[r²SCAN] Hf0.5Zr0.5O2:Eu (Pca2₁, 12.5% cation-site substitution, 3.12% of O sites vacant for charge balance), fully relaxed, single Hf14Zr14Eu4O62 SQS: mean static permittivity (at fixed strain) = 24.9, static permittivity along the long axis a (at fixed strain) = 21.2, static permittivity along b (at fixed strain) = 25.3, static permittivity along the polar axis c (at fixed strain) = 28.3
[r2SCAN+rVV10 with PBEsol's Born charges and ε∞] a (001) superlattice of perovskite BaTiO3 and BaSnO3, 3 and 1 cation planes in turn, stress-free, space group Amm2, pseudocubic axes a ≤ b, single domain at 0 K and fixed strain (remark: this method missed its lab check; the cell is polar, so this may be a frozen ferroelectric's response): mean static permittivity = 33.9, static permittivity normal to the layers = 48.8, static permittivity along a = 26.5, static permittivity along b = 26.5, static permittivity along c = 48.8
[LDA] monoclinic (P21/c) HfO2 with Sr on 3.12% of the cation sites and W on 3.12% of the cation sites, stress-free, one quasi-random Hf30SrWO64 cell: mean static permittivity (at fixed strain) = 18.2, lowest principal static permittivity (at fixed strain) = 14.7, middle principal static permittivity (at fixed strain) = 19.0, highest principal static permittivity (at fixed strain) = 20.9
[r2SCAN+rVV10 with PBEsol's Born charges and ε∞] Hf-site co-substituted SrHfO3 perovskite (1 Zn + 2 Ta, 8-f.u. cell), lowest-energy arrangement found, stress-free relaxation, SG P-1, pseudocubic axes chosen so a ≤ b ≤ c, single domain at 0 K with strain fixed (remark: this method missed its lab check): mean static permittivity = 32.3, static permittivity along a = 32.1, static permittivity along b = 33.2, static permittivity along c = 31.6
[r2SCAN+rVV10] FE-phase ZrO2 (Pca21) with [Al] = 12.5% of cation sites, compensating [V_O] = 3.12% of O sites and the dopants filling consecutive cation c-planes one by one, relaxed lattice, Zr28Al4O62 simulation cell (remark: the polar phase is strongly distorted): mean static permittivity (at fixed strain) = 26.3, static permittivity along the long axis a (at fixed strain) = 20.2, static permittivity along b (at fixed strain) = 27.8, static permittivity along the polar axis c (at fixed strain) = 30.7
[r²SCAN] monoclinic (P21/c) HfO2 with Al on 3.12% of the cation sites, Sc on 3.12% of the cation sites and compensating vacancies on 1.56% of the O sites, stress-free, one quasi-random Hf30AlScO63 cell: mean static permittivity (at fixed strain) = 17.6, lowest principal static permittivity (at fixed strain) = 15.1, middle principal static permittivity (at fixed strain) = 18.5, highest principal static permittivity (at fixed strain) = 19.3
[GGA-PBEsol] (In, F) co-substituted perovskite SrHfO3 (1 In on Hf sites and 1 F on O sites per 8 formula units), most favorable arrangement found, cell and ions relaxed, space group P1, pseudo-cubic axes with a ≤ b ≤ c, monodomain fixed-strain response at 0 K (remark: the same calculation in r2SCAN+rVV10 missed its lab check): mean static permittivity = 26.6, static permittivity along a = 25.0, static permittivity along b = 25.3, static permittivity along c = 29.4
[HSE] P21/c monoclinic Hf0.5Zr0.5O2 with cation-site Al (6.25%) and anion-site F (3.12%), fully relaxed, single Hf15Zr15Al2O62F2 SQS: mean static permittivity (at fixed strain) = 17.9, lowest principal static permittivity (at fixed strain) = 15.2, middle principal static permittivity (at fixed strain) = 19.1, highest principal static permittivity (at fixed strain) = 19.5
[HSE] monoclinic (P21/c) Hf0.5Zr0.5O2 with Si on 6.25% of the cation sites and Ce on 6.25% of the cation sites, stress-free, one quasi-random Hf14Zr14Si2Ce2O64 cell: mean static permittivity (at fixed strain) = 18.7, lowest principal static permittivity (at fixed strain) = 16.3, middle principal static permittivity (at fixed strain) = 18.7, highest principal static permittivity (at fixed strain) = 20.9
[r2SCAN+rVV10] polar orthorhombic (Pca21) Hf0.5Zr0.5O2 with Tb on 6.25% of the cation sites and compensating vacancies on 1.56% of the O sites, stress-free, one quasi-random Hf15Zr15Tb2O63 cell: mean static permittivity (at fixed strain) = 23.0, static permittivity along the long axis a (at fixed strain) = 20.0, static permittivity along b (at fixed strain) = 24.2, static permittivity along the polar axis c (at fixed strain) = 24.9
[LDA] P21/c Hf0.5Zr0.5O2 with 6.25% of the cations replaced by Ba and 12.5% by Nb, fully relaxed, single Hf13Zr13Nb4Ba2O64 SQS: mean static permittivity (at fixed strain) = 22.0, lowest principal static permittivity (at fixed strain) = 17.2, middle principal static permittivity (at fixed strain) = 23.7, highest principal static permittivity (at fixed strain) = 25.1
[GGA-PBEsol] CaTiO3–CaZrO3 perovskite superlattice with (111) orientation, 2 and 2 cation planes in turn, stress-free, space group Pc, pseudocubic axes a ≤ b ≤ c, single domain at 0 K and fixed strain (remark: the same calculation in r2SCAN+rVV10 missed its lab check; r2SCAN+rVV10 overestimates undoped CaTiO3's permittivity): mean static permittivity = 94.7, static permittivity normal to the layers = 76.4, static permittivity along a = 106, static permittivity along b = 89.0, static permittivity along c = 89.0
[LDA] anatase TiO2 co-doped with 1 In substituting for Ti and 1 interstitial Li per 16 formula units, best (lowest-energy) configuration found, stress-free, Pmm2, ideal anatase a- and b-axes with a ≤ b, single domain at 0 K, constant-strain (clamped) (remark: the same calculation in r2SCAN+rVV10 missed its lab check; functionals disagree over twofold along one direction; functionals give different space groups; the cell is polar, so this may be a frozen ferroelectric's response): mean static permittivity = 123, static permittivity along a = 246, static permittivity along b = 96.7, static permittivity along c = 25.6
[r2SCAN+rVV10] monoclinic Hf0.25Zr0.75O2, space group P21/c, with Ti substituted on 6.25% of the cation sublattice, fully relaxed, single Zr23Hf7Ti2O64 SQS: mean static permittivity (at fixed strain) = 20.5, lowest principal static permittivity (at fixed strain) = 16.2, middle principal static permittivity (at fixed strain) = 21.5, highest principal static permittivity (at fixed strain) = 23.6
[r2SCAN+rVV10] P21/c Hf0.5Zr0.5O2 with 12.5% of the cations replaced by Sc and 6.25% by W, fully relaxed, single Hf13Zr13Sc4W2O64 SQS: mean static permittivity (at fixed strain) = 19.5, lowest principal static permittivity (at fixed strain) = 15.7, middle principal static permittivity (at fixed strain) = 20.4, highest principal static permittivity (at fixed strain) = 22.4
[r2SCAN+rVV10] La,Mo-codoped polar orthorhombic ZrO2 (Pca2₁) with 12.5% La and 6.25% Mo on the cation sites, fully relaxed, single Zr26La4Mo2O64 SQS: mean static permittivity (at fixed strain) = 30.2, static permittivity along the long axis a (at fixed strain) = 22.9, static permittivity along b (at fixed strain) = 33.1, static permittivity along the polar axis c (at fixed strain) = 34.5
[GGA-PBEsol] Ruddlesden-Popper Sr4Ti3O10 with 2 La_Sr + 2 Sc_Ti in a supercell of 2 formula units, lowest-energy configuration found, zero stress, SG P1, ideal RP axes a ≤ b, single-domain, 0 K, strain held fixed (remark: the same calculation in r2SCAN+rVV10 missed its lab check; the Ruddlesden-Popper cell can't hold tilts that may lower it; the cell is polar, so this may be a frozen ferroelectric's response): mean static permittivity = 64.0, static permittivity along a = 91.5, static permittivity along b = 73.9, static permittivity along c = 26.7
[HSE] monoclinic (P21/c) HfO2 with Eu on 18.8% of the cation sites and compensating vacancies on 4.69% of the O sites, stress-free, one quasi-random Hf26Eu6O61 cell: mean static permittivity (at fixed strain) = 17.0, lowest principal static permittivity (at fixed strain) = 15.1, middle principal static permittivity (at fixed strain) = 17.4, highest principal static permittivity (at fixed strain) = 18.3
[LDA] monoclinic (P21/c) HfO2 with Li on 6.25% of the cation sites and compensating vacancies on 4.69% of the O sites, stress-free, one quasi-random Hf30Li2O61 cell: mean static permittivity (at fixed strain) = 16.4, lowest principal static permittivity (at fixed strain) = 14.2, middle principal static permittivity (at fixed strain) = 17.1, highest principal static permittivity (at fixed strain) = 17.9
[r2SCAN+rVV10 with PBEsol's Born charges and ε∞] rutile TiO2 codoped with 1 Zn_Ti and 2 Sb_Ti per 16 f.u., stress-free P1 phase, most stable arrangement tested, ideal rutile frame with a ≤ b, single-domain state at fixed strain and 0 K (remark: this method missed its lab check; the rutile cell can't hold a distortion that may lower it; a very soft mode makes the permittivity uncertain along one axis; functionals disagree on whether it's polar; the cell is polar, so this may be a frozen ferroelectric's response; its symmetry isn't settled; undoped rutile TiO2 comes out much too soft): mean static permittivity = 1370, static permittivity along a = 1790, static permittivity along b = 1820, static permittivity along c = 500
[r2SCAN+rVV10 with PBEsol's Born charges and ε∞] perovskite SrHfO3 with 2 substitutional Na_Sr and 1 V_O in 8 formula units, 0 K clamped monodomain response, lowest-energy atomic arrangement found, zero-stress geometry in Pm, axes apc ≤ bpc ≤ cpc (remark: this method missed its lab check; its force constants are noisier than usual): mean static permittivity = 25.1, static permittivity along a = 24.8, static permittivity along b = 24.6, static permittivity along c = 25.8
[r²SCAN] La/V co-doped tetragonal HfO2 (P42/nmc) with 6.25% La and 6.25% V on the cation sites, fully relaxed, single Hf28La2V2O64 SQS (remark: the same calculation in r2SCAN+rVV10 missed its lab check; the tetragonal cell is distorted, and is tetragonal only on average; the cell is held, and may deform if free; linear only in small fields): mean static permittivity (at fixed strain) = 41.3, lowest principal static permittivity (at fixed strain) = 22.3, middle principal static permittivity (at fixed strain) = 49.0, highest principal static permittivity (at fixed strain) = 52.7
[LDA] rs-MgO (16-f.u. supercell, 1 Mg replaced with Cd), stress-free, space group Im-3m, pseudocubic axes a ≤ b ≤ c, single domain at 0 K and fixed strain (remark: the same calculation in r2SCAN+rVV10 missed its lab check; r2SCAN+rVV10 misses the rise in permittivity seen in real (Be,Mg)O films): mean static permittivity = 10.5, static permittivity along a = 10.5, static permittivity along b = 10.5, static permittivity along c = 10.5
[r2SCAN+rVV10] P21/c HfO2 with 12.5% of the cations replaced by Y and 6.25% by W, fully relaxed, single Hf26Y4W2O64 SQS: mean static permittivity (at fixed strain) = 18.5, lowest principal static permittivity (at fixed strain) = 14.8, middle principal static permittivity (at fixed strain) = 19.5, highest principal static permittivity (at fixed strain) = 21.2